tetragonal RhNiAs (rhodium nickel arsenide) (P4/nmm), neutral vacant As site, 24-atom cell
functional: GGA-PBEsol
average outward movement of the atoms coordinating the defect site: -0.025 Å
maximum displacement of a host atom from its unrelaxed position: 0.046 Å

SnSi5C4Ge2 (P3m1), neutral Ge vacancy (3-fold site), 48-atom cell
functional: GGA-PBE
average outward movement of the atoms coordinating the defect site: -0.454 Å
maximum displacement of a host atom from its unrelaxed position: 0.498 Å

cubic ordered Sn0.125Si0.375Ge0.5 (P-43m), neutral Si-on-Ge antisite, 32-atom cell
functional: r²SCAN
average outward movement of the atoms coordinating the defect site: -0.034 Å
maximum displacement of a host atom from its unrelaxed position: 0.034 Å

monoclinic Pt3TeS3Se2 (Cm), neutral vacant Se site (site 2 of 2), 27-atom cell
functional: PBE+D3(BJ)
average outward movement of the atoms coordinating the defect site: -0.036 Å
maximum displacement of a host atom from its unrelaxed position: 0.092 Å

cubic BP, neutral vacant B site, 54-atom cell
functional: GGA-PBEsol
average outward movement of the atoms coordinating the defect site: -0.007 Å
maximum displacement of a host atom from its unrelaxed position: 0.014 Å

GaAl3As2SbP (Pm), neutral Al vacancy (next to 3 As and 1 Sb), 32-atom cell
functional: GGA-PBEsol
average outward movement of the atoms coordinating the defect site: -0.329 Å
maximum displacement of a host atom from its unrelaxed position: 0.857 Å

alpha-quartz SiO2 (P3121), neutral vacant Si site, 27-atom cell
functional: GGA-PBEsol
average outward movement of the atoms coordinating the defect site: -0.151 Å
maximum displacement of a host atom from its unrelaxed position: 0.533 Å

RuGeS (Pmn21), neutral Ge vacancy, 24-atom cell
functional: r²SCAN
average outward movement of the atoms coordinating the defect site: 0.058 Å
maximum displacement of a host atom from its unrelaxed position: 0.129 Å

GaAlNAs (P3m1), neutral As vacancy (next to 1 Al and 3 Ga), 32-atom cell
functional: GGA-PBE
average outward movement of the atoms coordinating the defect site: -0.370 Å
maximum displacement of a host atom from its unrelaxed position: 0.424 Å

CuPt-type Ga0.5In0.5As, neutral vacant In site, 28-atom cell
functional: r²SCAN
average outward movement of the atoms coordinating the defect site: -0.353 Å
maximum displacement of a host atom from its unrelaxed position: 0.434 Å

rhombohedral ordered Sc0.5In0.25Al0.25N (R-3m), neutral vacant N site (next to 3 In and 3 Sc), 32-atom cell
functional: GGA-PBEsol
average outward movement of the atoms coordinating the defect site: 0.019 Å
maximum displacement of a host atom from its unrelaxed position: 0.069 Å

monoclinic Ti3VO8 (titanium vanadium oxide) (C2/m), neutral vanadium-on-Ti antisite (site 1 of 2), 36-atom cell
functional: GGA-PBEsol
average outward movement of the atoms coordinating the defect site: -0.029 Å
maximum displacement of a host atom from its unrelaxed position: 0.048 Å

trigonal ordered CdS0.75Se0.25 (P3m1), neutral vacant S site (site 1 of 3), 32-atom cell
functional: GGA-PBE
average outward movement of the atoms coordinating the defect site: -0.201 Å
maximum displacement of a host atom from its unrelaxed position: 0.765 Å

orthorhombic ordered Si0.5Ge0.5O2 (Cmmm), neutral vacant Ge site, under -2.25% of biaxial strain in the (001) plane ({001} on the underlying tetragonal axes), 24-atom cell
functional: GGA-PBEsol
average outward movement of the atoms coordinating the defect site: 0.053 Å
maximum displacement of a host atom from its unrelaxed position: 0.120 Å

hexagonal Ti-Cu compound TiCu (P-6m2), neutral Ti-on-Cu antisite, 36-atom cell
functional: GGA-PBE
average outward movement of the atoms coordinating the defect site: 0.084 Å
maximum displacement of a host atom from its unrelaxed position: 0.174 Å

CsIO3 (R3m), neutral O vacancy, 35-atom cell
functional: r²SCAN
average outward movement of the atoms coordinating the defect site: -0.158 Å
maximum displacement of a host atom from its unrelaxed position: 0.213 Å

rhombohedral ordered Al0.5In1.5O3 (R3), neutral vacant In site (site 3 of 3), 40-atom cell
functional: GGA-PBE
average outward movement of the atoms coordinating the defect site: 0.151 Å
maximum displacement of a host atom from its unrelaxed position: 0.338 Å

cubic AgAl5S8 (silver aluminum sulfide) (F-43m), neutral vacant Al site (6-fold site), 28-atom cell
functional: GGA-PBE
average outward movement of the atoms coordinating the defect site: 0.032 Å
maximum displacement of a host atom from its unrelaxed position: 0.181 Å

tetragonal ZrNbCN (P4/mmm), neutral vacant C site, under +3.6% of biaxial strain in the (001) plane (on the ordered crystal's own axes), 32-atom cell
functional: GGA-PBEsol
average outward movement of the atoms coordinating the defect site: 0.133 Å
maximum displacement of a host atom from its unrelaxed position: 0.186 Å

monoclinic Cu2ScAlO4 (copper scandium aluminum oxide) (P2/m), neutral Sc-on-Cu antisite (6-fold site), 32-atom cell
functional: GGA-PBEsol
average outward movement of the atoms coordinating the defect site: 0.128 Å
maximum displacement of a host atom from its unrelaxed position: 0.180 Å

tetragonal AlSi2TaO8 (I-4m2), neutral Al-on-Si antisite (site 2 of 2), 24-atom cell
functional: LDA
average outward movement of the atoms coordinating the defect site: 0.089 Å
maximum displacement of a host atom from its unrelaxed position: 0.096 Å

cubic TaNiSi (tantalum nickel silicide) (F-43m), neutral vacant Ta site, 24-atom cell
functional: GGA-PBEsol
average outward movement of the atoms coordinating the defect site: 0.040 Å
maximum displacement of a host atom from its unrelaxed position: 0.085 Å

orthorhombic ordered CdS0.125Se0.125Te0.75 (Pmm2), neutral vacant Cd site (next to 1 Se and 3 Te), 32-atom cell
functional: GGA-PBE
average outward movement of the atoms coordinating the defect site: -0.228 Å
maximum displacement of a host atom from its unrelaxed position: 0.284 Å

tetragonal In2AlAs3 (indium aluminum arsenide) (I-4m2), neutral vacant Al site, 30-atom cell
functional: r²SCAN
average outward movement of the atoms coordinating the defect site: -0.150 Å
maximum displacement of a host atom from its unrelaxed position: 0.167 Å